Task: estimate the r²SCAN result for trigonal AlLaO6Te (P-31c).
Answer: electrons per atom (filled shells, La 5d) 1.0, band centre from the valence band top (filled shells, La 5d) -2.43 eV, electrons per atom (filled shells, La 4f) 0.2, band centre from the valence band top (filled shells, La 4f) -1.27 eV, electrons per atom (filled shells, Al 3p) 0.6 and band centre from the valence band top (filled shells, Al 3p) -3.22 eV

Q: What does r²SCAN give for monoclinic AuBa6NZn2 (P21/c)?
A: The electrons per atom (filled shells, Ba 5p) is 6.0, the band centre from the Fermi level (filled shells, Ba 5p) is -14.26 eV, the electrons per atom (filled shells, Au 5d) is 9.9, the band centre from the Fermi level (filled shells, Au 5d) is -4.90 eV, the electrons per atom (filled shells, Zn 3d) is 10 and the band centre from the Fermi level (filled shells, Zn 3d) is -7.25 eV.

Task: estimate the r²SCAN result for hexagonal AuBi3Zr5 (P63/mcm).
Answer: electrons per atom (filled shells, Bi 6p) 3.6 and band centre from the Fermi level (filled shells, Bi 6p) -3.57 eV

Task: estimate the r²SCAN result for ScIrZn2 (Pmmn).
Answer: electrons per atom (filled shells, Sc 3d) 2.2, band centre from the Fermi level (filled shells, Sc 3d) -2.47 eV, electrons per atom (filled shells, Ir 5d) 8.4, band centre from the Fermi level (filled shells, Ir 5d) -2.63 eV, electrons per atom (filled shells, Zn 3d) 9.9 and band centre from the Fermi level (filled shells, Zn 3d) -7.47 eV

Q: What does r²SCAN give for tetragonal AlBaMgZn2 (I-4m2)?
A: The electrons per atom (filled shells, Ba 5p) is 6.0, the band centre from the Fermi level (filled shells, Ba 5p) is -13.52 eV, the electrons per atom (filled shells, Zn 3d) is 10, the band centre from the Fermi level (filled shells, Zn 3d) is -7.27 eV, the electrons per atom (filled shells, Al 3p) is 3.4 and the band centre from the Fermi level (filled shells, Al 3p) is -1.95 eV.

Q: What does r²SCAN give for Ca5Pt2Sb (I4/mcm)?
A: The electrons per atom (filled shells, Pt 5d) is 9.5, the band centre from the Fermi level (filled shells, Pt 5d) is -3.08 eV, the electrons per atom (filled shells, Sb 5s) is 1.8, the band centre from the Fermi level (filled shells, Sb 5s) is -9.45 eV, the electrons per atom (filled shells, Sb 5p) is 4.9 and the band centre from the Fermi level (filled shells, Sb 5p) is -2.59 eV.

Task: estimate the r²SCAN result for hexagonal CrSiTi (P-62m).
Answer: electrons per atom (filled shells, Ti 3d) 3.0, band centre from the Fermi level (filled shells, Ti 3d) -2.16 eV, electrons per atom (filled shells, Cr 3d) 5.2, band centre from the Fermi level (filled shells, Cr 3d) -2.28 eV, electrons per atom (filled shells, Si 3p) 3.1 and band centre from the Fermi level (filled shells, Si 3p) -3.68 eV

Q: What does r²SCAN give for Ti12NiAl3 (P4/mmm)?
A: The electrons per atom (filled shells, Ti 3d) is 3.0, the band centre from the Fermi level (filled shells, Ti 3d) is -1.29 eV, the electrons per atom (filled shells, Ni 3d) is 8.8, the band centre from the Fermi level (filled shells, Ni 3d) is -1.92 eV, the electrons per atom (filled shells, Al 3p) is 2.7 and the band centre from the Fermi level (filled shells, Al 3p) is -2.44 eV.

Task: estimate the r²SCAN result for orthorhombic ClCsNO4Tc (P212121).
Answer: electrons per atom (filled shells, N 2p) 3.4, band centre from the valence band top (filled shells, N 2p) -3.11 eV, electrons per atom (filled shells, Cl 3p) 5.5 and band centre from the valence band top (filled shells, Cl 3p) -2.32 eV

Q: What does r2SCAN+rVV10 give for monoclinic C8H20Cl4MoO2 (P21/c)?
A: The electrons per atom (filled shells, Mo 4d) is 4.1, the band centre from the valence band top (filled shells, Mo 4d) is -3.03 eV, the electrons per atom (filled shells, H 1s) is 0.7, the band centre from the valence band top (filled shells, H 1s) is -5.49 eV, the electrons per atom (filled shells, C 2p) is 3.0 and the band centre from the valence band top (filled shells, C 2p) is -5.42 eV.

Task: estimate the r²SCAN result for hexagonal As2FeHf3Sc3 (P-62m).
Answer: electrons per atom (filled shells, Sc 3d) 1.8, band centre from the Fermi level (filled shells, Sc 3d) -1.69 eV, electrons per atom (filled shells, Hf 5d) 3.1, band centre from the Fermi level (filled shells, Hf 5d) -1.90 eV, electrons per atom (filled shells, Fe 3d) 6.8 and band centre from the Fermi level (filled shells, Fe 3d) -2.41 eV

Q: What does r2SCAN+U give for In2NpBr6 (P21/c)?
A: The electrons per atom (filled shells, Br 4p) is 5.3 and the band centre from the valence band top (filled shells, Br 4p) is -2.08 eV.

Task: estimate the r²SCAN result for Pt2Ag5Au4 (P2/m).
Answer: electrons per atom (filled shells, Pt 5d) 9.2, band centre from the Fermi level (filled shells, Pt 5d) -2.65 eV, electrons per atom (filled shells, Ag 4d) 9.9, band centre from the Fermi level (filled shells, Ag 4d) -4.52 eV, electrons per atom (filled shells, Au 5d) 9.8 and band centre from the Fermi level (filled shells, Au 5d) -4.29 eV

Q: What does r2SCAN+rVV10 give for monoclinic C7H5CdN3S2 (P21/c)?
A: The electrons per atom (filled shells, Cd 4d) is 10, the band centre from the valence band top (filled shells, Cd 4d) is -7.01 eV, the electrons per atom (filled shells, C 2p) is 2.6, the band centre from the valence band top (filled shells, C 2p) is -4.63 eV, the electrons per atom (filled shells, N 2p) is 3.7 and the band centre from the valence band top (filled shells, N 2p) is -3.59 eV.

Task: estimate the r2SCAN+U result for Tl2NpI2Cl4 (I4/mmm).
Answer: electrons per atom (filled shells, I 5p) 5.2, band centre from the valence band top (filled shells, I 5p) -1.06 eV, electrons per atom (filled shells, Cl 3p) 5.3 and band centre from the valence band top (filled shells, Cl 3p) -2.02 eV

Q: What does r²SCAN give for monoclinic CoRuSe4 (P21/c)?
A: The electrons per atom (filled shells, Co 3d) is 7.8, the band centre from the Fermi level (filled shells, Co 3d) is -1.87 eV, the electrons per atom (filled shells, Ru 4d) is 7.2, the band centre from the Fermi level (filled shells, Ru 4d) is -2.49 eV, the electrons per atom (filled shells, Se 4p) is 4.2 and the band centre from the Fermi level (filled shells, Se 4p) is -4.57 eV.